DFT results

With optPBE-vdW, we obtain for CdFe<sub>3</sub> [Pm-3n] a volume per atom of 14.0 Å³/atom. With PET-OMat-S (machine-learned potential), we obtain for CdInBiSe [R3m] an elastic stiffness constant C<sub>44</sub> of 12.85 GPa, a Γ-point frequency of the computational cell's topmost phonon branch of 169.2 cm-1, a ν<sub>VRH</sub> of 0.311, an aggregate compressional wave velocity V<sub>P</sub> of 2.969 km s⁻¹, a polycrystalline transverse sound velocity of 1.555 km s⁻¹ and a θ<sub>D</sub> from elastic constants of 157.9 K.